Computed values

Q: What does PBEsol give for Bi2Si2O7 [C2/m]?
A: The binding energy of a hydrogen-like donor is 64.4 meV, the orbital radius of a hydrogen-like donor is 6.9 Å, the binding energy of a hydrogen-like acceptor is 83.0 meV, the orbital radius of a hydrogen-like acceptor is 5.5 Å and the static permittivity that screens a point charge is 16.4.